Simulation summary

trigonal AlScSi2 (P-3m1); r2SCAN; bulk elastic modulus: 88 GPa
rhombohedral Bi2InSe4 (R-3m); GFN1-xTB (tight binding); bulk elastic modulus: 51 GPa
monoclinic MgNZr2 (C2/m); PET-OMat-S (machine-learned potential) (remark: doubtful); bulk elastic modulus: 83 GPa
monoclinic B2Fe5 (C2/c); SevenNet-l3i5 (machine-learned potential); bulk elastic modulus: 189 GPa
tetragonal Au2CuTa (P4/mmm); PET-OMat-S (machine-learned potential); bulk elastic modulus: 154 GPa
monoclinic Br5Ca4Sb (C2/m); PBEsol; bulk elastic modulus: 18 GPa
tetragonal SSiU (P4/nmm); MACE-MPA-0 (machine-learned potential); bulk elastic modulus: 79 GPa
cubic Co11Si5 (Pm-3m); MACE-MPA-0 (machine-learned potential); bulk elastic modulus: 246 GPa
cubic Ag3V (Pm-3m); r2SCAN; bulk elastic modulus: 99 GPa
monoclinic Co2Cu5Ni5 (C2/m); PET-OMat-S (machine-learned potential); bulk elastic modulus: 177 GPa
tetragonal SbSiTe2Ti2 (P-4m2); rVV10; bulk elastic modulus: 79 GPa
wurtzite cadmium monoxide, relaxed from Cmc2_1; r2SCAN; bulk elastic modulus: 101 GPa [experiment: CdO (monteponite, Fm-3m): bulk modulus 148 GPa (298 K, isothermal, K' fixed at 4)]
orthorhombic BiLa2O4Te2Y (Amm2); PBEsol; bulk elastic modulus: 76 GPa
cubic Co2Mn (Fd-3m); PBEsol; bulk elastic modulus: 181 GPa
trigonal C4NbSiZr2 (P3m1); MACE-MPA-0 (machine-learned potential); bulk elastic modulus: 153 GPa
orthorhombic CuTa (Cmcm); PBEsol; bulk elastic modulus: 193 GPa
tetragonal Ca2O4V (I4/mmm); r2SCAN; bulk elastic modulus: 163 GPa
triclinic Al3B2InN6 (P1); PET-OMAD-S (machine-learned potential); bulk elastic modulus: 213 GPa
tetragonal AlNi4Ti5 (P4/mmm); r2SCAN; bulk elastic modulus: 152 GPa
monoclinic Ag4Cu3Pd (C2/m); SevenNet-0 (machine-learned potential); bulk elastic modulus: 104 GPa
monoclinic CoCrRhSe4 (Cm); PET-OMat-S (machine-learned potential); bulk elastic modulus: 77 GPa
monoclinic AsBi3S3 (P21/m); PET-MAD-S 1.6 (machine-learned potential); bulk elastic modulus: 28 GPa
monoclinic Cd3Hg2Te6Zn (Cm); PET-MAD-S 1.6 (machine-learned potential); bulk elastic modulus: 40 GPa
monoclinic InLaRb2Te4 (P2/m); PBEsol; bulk elastic modulus: 27 GPa